According to PBEsol on r2SCAN geometries, H on O's site (1.8 Å into the monoclinic HfO2(010) from the electrode's outer plane; nearest its centre are H at 0.0 Å, Ti at 1.9 Å and Hf at 1.9 Å) in a stack of TiN(001)/m-HfO2(010)/TiN(001) stack (remark: atoms' shifts narrowly missed their lab check; one small model of the interface; the stack has a lower, rebuilt form) has an initial-state Ti 2p binding energy shift due to the defect, for a single atom 3.2 Å from the defect centre of -0.07 eV, an initial-state Ti 2p binding energy shift due to the defect, for a single atom 3.4 Å from the defect centre of -0.14 eV and an initial-state O 1s binding energy shift due to the defect, for a single atom 3.4 Å from the defect centre of 0.09 eV.
At the PBEsol on r2SCAN geometries level, Al on Ti's site (in the electrode's outer plane against the amorphous HfO2; nearest its centre are Al at 0.0 Å, O at 1.9 Å and N at 2.0 Å) in a stack of amorphous HfO2 and amorphous SiO2 between TiN(001) electrodes with 1.7 more O per nm² (remark: atoms' shifts narrowly missed their lab check; one small model of the interface) shows an initial-state ΔBE(Ti 2p) due to the defect (avg. of 2 atoms, higher ΔBE of 2 site types 3.0 Å from defect center) of 0.10 eV, an initial-state Hf 4f binding energy shift due to the defect, for a single atom 3.0 Å from the defect centre of 0.06 eV, an initial-state Ti 2p binding energy shift due to the defect, for a single atom 3.1 Å from the defect centre of -0.02 eV and an initial-state Hf 4f binding energy shift due to the defect, for a single atom 3.1 Å from the defect centre of 0.01 eV.
At the PBEsol on r2SCAN geometries level, interstitial O (1.9 Å into the amorphous ZrO2 from the electrode's outer plane; nearest its centre are O at 0.0 Å, Ti at 2.0 Å and Ti at 2.0 Å) in a stack of amorphous ZrO2 between TiN(001) electrodes with 5.2 more O per nm² (remark: atoms' shifts narrowly missed their lab check; one small model of the interface; includes a wider rearrangement of the stack) shows a defect-induced Ti 2p core-level binding energy shift (initial-state approximation, single atom at 2.0 Å from the defect centre, lower-valued of 2 groups there) of 0.11 eV, a change in Ti 2p binding energy on introducing the defect (initial-state model, single atom, higher in value of 2 kinds of site 2.0 Å from the defect centre) of 0.31 eV, an initial-state Zr 3d binding energy shift due to the defect, for a single atom 2.2 Å from the defect centre of 0.04 eV, an initial-state O 1s binding energy shift due to the defect, for a single atom 2.4 Å from the defect centre of -0.22 eV, an initial-state N 1s binding energy shift due to the defect, for a single atom 2.5 Å from the defect centre of -0.06 eV and a defect-induced O 1s core-level binding energy shift (initial-state approximation, mean of 2 atoms at 2.5 Å from the defect centre) of -0.01 eV.